Simulation summary

- La3In5O12 (Ia-3d, #230): HSE06 hybrid DFT theoretical E_g 3.7 eV
- KTaO(P2O7) (P2_1/c, #14): HSE06 hybrid DFT theoretical E_g 6.0 eV
- AuV2S4 (Imm2, #44): r2SCAN meta-GGA theoretical E_g 0.3 eV
- murdochite-type Ni6MnO8 (Fm-3m): r2SCAN meta-GGA theoretical E_g 1.9 eV
- gallium orthoarsenate (C222_1, #20): r2SCANh theoretical E_g 5.2 eV
- geikielite (magnesium metatitanate) (R-3, #148): PBE0 theoretical E_g 6.1 eV [observed: band gap 3.7 eV (298 K)]
- double perovskite Ba2InSbO6: HSE06 hybrid DFT theoretical E_g 2.7 eV
- LaGaTe2 (Pmc2_1, #26): r2SCAN+rVV10 theoretical E_g 0.0 eV
- SrO2 (I4/mmm): HSE06 hybrid DFT theoretical E_g 4.7 eV
- ordered Sr0.2Ca0.8O (C2/m, #12): HSE06 hybrid DFT theoretical E_g 5.2 eV
- Ga4GeSb2Te (I-42m): HSE06 hybrid DFT theoretical E_g 0.9 eV
- SbAs3Te6 (R3m): r2SCAN+rVV10 theoretical E_g 0.3 eV
- Mg2Ga2Te2Se3 (P-3m1, #164): an optimally tuned hybrid with spin-orbit coupling theoretical E_g 2.0 eV
- CdZn2S3 (Cc, #9): DD-RSH-CAM with spin-orbit coupling theoretical E_g 3.5 eV
- CaBeSi2As4 (I-4): HSE06 hybrid DFT theoretical E_g 1.5 eV
- LGSe (Pna2_1, #33): HSE06 hybrid DFT theoretical E_g 3.3 eV [observed: band gap 3.65 eV (single crystal, 298 K)]